First-principles data

orthorhombic Sr₃PbCu₂O₄F₄ (space group No. 38) by hybrid DFT (HSE06) (remark: doubtful: it includes the strain energy of another functional's geometry) => mixing enthalpy with respect to I4/mmm Sr₂CuO₂F₂ and I4/mmm Pb₂CuO₂F₂ -6.282 meV atom⁻¹